Computed values

## HfO<sub>2</sub> with an O vacancy on a threefold site next to Ti and Mg (Δμ(O) = −3 eV)
r2SCAN (Freysoldt) results
thermal trap depth of the first electron: 1.47 eV
E<sub>rel</sub> (first electron): 0.958 eV
U (correlation energy): 0.739 eV
binding energy (BE): 2.30 eV